Compound, Symmetry, System, Functional, Remark, Surface energy γ [J m⁻²]
Ba5Zn3O(001) slab, P4/nmm, -, r2SCAN+rVV10, -, 0.34
MgZnBeTe3(010) slab, Cc, -, r2SCAN+rVV10, -, 0.43
La3Mg3Ni2Cu, P-62m, "(11-20) surface, no spin", r2SCAN, -, 0.91
Fe2Al2Ge, C2/m, (010) surface, r2SCAN, -, 1.46
CsTlZrF8(110) slab, C2/c, -, r2SCAN, -, 0.22
As15Te2S16Br15(102) slab, P1, -, r2SCAN+rVV10, -, 0.14
La12Cu11Sb16, P-4, (120) surface, r2SCAN, -, 1.00
Mg8Cd16Zn7PdO32, C2/m, (110) surface, r2SCAN, -, 0.81
ordered Rb0.5Li0.5Sn(0001) slab, R-3m, -, r2SCAN+rVV10, -, 0.39
CaRh3Ga2, P6/mmm, (21-31) surface, PBEsol, -, 1.66
Na3Be2ZnP3(0001) slab, P-62m, -, r2SCAN, may be polar, 1.00
KBa4LaIn4O12(010) slab, Cmmm, -, r2SCAN, -, 0.66
GdScO3, Pnma, (021) surface, r2SCAN, -, 1.62
Co3B(105) slab, I4/mcm, -, r2SCAN, perhaps lowered by a distortion, 2.40
Li3TaSe4, I-43m, (310) surface, r2SCAN, -, 0.27
YInAl2O6(201) slab, Pmc2_1, -, r2SCAN, -, 1.74
LiGdHg16Be2Se20(101) slab, P-4, -, r2SCAN, -, 0.24
Eu2Pd3Ag14(0001) slab, R-3m, -, r2SCAN, -, 0.99
CdBe3Se4(130) slab, Pna2_1, -, r2SCAN+rVV10, -, 0.58
WReON3H2(102) slab, Pm, -, r2SCAN+rVV10, may be polar, 1.65
La8PdTa6MoO32(100) slab, P1, -, r2SCAN, -, 1.10
Nb3Ni2Si, Fd-3m, "(211) surface, no spin", r2SCAN, -, 2.64
In2P3N7(021) slab, C2/c, -, r2SCAN, perhaps lowered by a distortion, 1.04
Rh5Bi8(-111) slab, P-1, -, r2SCAN+rVV10, -, 0.82
NaSbSe2(22-1) slab, C2/c, -, r2SCAN+rVV10, -, 0.37
Fe3Ni3In2N2(11-23) slab, R-3m, -, r2SCAN, -, 1.47
Cu11Sb3, Amm2, (010) surface, r2SCAN, -, 0.78
Cu6TaO8Cl(110) slab, Fm-3m, -, r2SCAN+U+rVV10, may be polar, 1.29
Pt2B(120) slab, Pnnm, -, r2SCAN, -, 1.58
CsWS3(011) slab, Immm, -, r2SCAN+rVV10, -, 0.16
LiYTe2(10-17) slab, R-3m, -, r2SCAN, -, 0.32
SrPbTe2(10-17) slab, R-3m, -, r2SCAN+rVV10, -, 0.44